PBE0-D3(BJ)/SMD//B3LYP-D4 with no outer waters predicts that the aqueous conversion of [WF6(H2O)] (capped trigonal prismatic, singlet) to [WF6] (octahedral, singlet) (H₂O(l) used to balance the equation) (remark: not checked against measurements) has a Gibbs energy change under standard-state conditions at 25 °C of -10.2 kJ/mol.
HSE06 (relaxed in HSE06) gives N on O's site in amorphous InGaZnO4 (at an O site originally bonded to Ga at 1.89 Å, Ga at 1.89 Å, In at 2.20 Å) (remark: a learned potential made the glass; not checked against measurements, and a related check on crystals missed; one site in one model) an energy change on filling the oxygen vacancy from ½N$_2$ (charge 0 before and -1 after, Fermi level at the conduction band edge, negative if favourable) of -0.04 eV and an energy change on filling the oxygen vacancy from ½N$_2$ (charge +2 before and -1 after, Fermi level at the conduction band edge, negative if favourable) of 0.66 eV.
LDA gives polar o-ZrO$_2$ co-doped on the cation sublattice with Sc (12.5%) and Nb (12.5%) (fully relaxed Zr$_{24}$Sc$_4$Nb$_4$O$_{64}$ supercell, one special quasi-random structure) (remark: not checked against measurements) a computed energy band gap (counting any defect levels) of 3.06 eV.
PBEsol on rescaled r2SCAN geometries predicts that a free-standing 0.64 nm thick (001) film of RhSi (Pnma) (8 atomic layers, both faces Si-terminated and cut 0.93 Å above the next Rh layer) has a DOS at E$_F$ of 0.533 states/(eV atom).
RPBE-D3//r2SCAN+rVV10 predicts that MeOH adsorbed on fluorinated anatase TiO2(101), with 5.2 terminal F and 5.2 bridging F per nm² (molecularly adsorbed at 0.86 per nm²) (remark: not checked against measurements) has an adsorption energy, negative when adsorption is favourable of -0.33 eV.
scalar-relativistic CCSD(T) gives an isolated system of one neutral cobalt atom and one neutral tellurium atom (ΔE = E$_{pair}$ − ΣE_atom, lowest electronic state identified) (remark: not checked against measurements) a pair potential V(r) at r = 1.4 Å of 25.52 eV, a pair potential V(r) at r = 1.5 Å of 15.36 eV, a pair potential V(r) at r = 1.6 Å of 8.692 eV and a pair potential V(r) at r = 1.8 Å of 1.525 eV.
r2SCAN gives interstitially incorporated Ti in amorphous Ta$_2$N (starting positions at the largest voids, after relaxation, mean over sites) (remark: this method missed its lab check; a learned potential made the glass; the glass settled further at some sites; single hops understate the barrier to diffusion) a lowest single-hop migration barrier of 1.49 eV and a saddle-point solution energy of the lowest-barrier hop vs. bulk Ti of 0.66 eV.
rev-vdW-DF2 on r2SCAN+rVV10 geometries gives one Ir atom on free-standing monolayer 1T-ZrS2 with two S vacancies, one in each face and as close as they can be (remark: the same calculation in r2SCAN+rVV10 missed its lab check; the empty opening is metastable) a depth of the deepest binding site below the free-atom energy (positive if bound) of 7.84 eV, an energy of the transition state for crossing the sheet, with the free atom as zero of -6.30 eV, a most favourable site energy, adatom on the perfect sheet taken as zero of -2.21 eV and an E$_{TS}$ for penetration vs. adatom on the pristine sheet of -0.67 eV.